Calculated properties

| formula | theory | remark | result |
|---|---|---|---|
| a single Ru adatom on one layer of pseudomorphic Ta on W(110) | RPBE | not checked against measurements; the added element's arrangement is assumed | hopping diffusion barrier in the easiest direction 0.697 eV |
| single Ru adatom on Zn-substituted Cu(111) (Zn in 1/4 of the top layer) | RPBE | not checked against measurements; the added element's arrangement is assumed | hopping diffusion barrier in the easiest direction 0.166 eV |
| single Al atom adsorbed on a two-monolayer pseudomorphic Al film on Ru(0001) | DFT-PBEsol | not checked against measurements; the adatom is metastable, as it's lower once it enters or rearranges the surface; the added element's arrangement is assumed | hopping diffusion barrier in the easiest direction 0.077 eV |
| Co adatom on Mo(100) | DFT-PBEsol | the same calculation in r2SCAN+rVV10 missed its lab check on barriers; functionals disagree on its spin | hopping diffusion barrier in the easiest direction 1.056 eV; hopping diffusion barrier in the second easiest direction 1.334 eV; barrier for exchange with a surface atom 1.058 eV |
| single Cu adatom on Ir-substituted Ta(110) (Ir in 1/4 of the top layer) | DFT-PBEsol | not checked against measurements; the added element's arrangement is assumed | hopping diffusion barrier in the easiest direction 0.534 eV |